Simulation summary

formula	symmetry	method	energy of mixing from Nb2Mn3Al and Nb2Fe3Al in the P63/mmc structure [meV/atom]	Poisson's ratio (Hill average)	longitudinal speed of sound in a polycrystal [km/s]	transverse speed of sound in a polycrystal [km/s]	elastic Debye temperature [K]
Nb4MnFe5Al2	Amm2	GGA-PBEsol	-2.262	0.282	6.681	3.679	515.5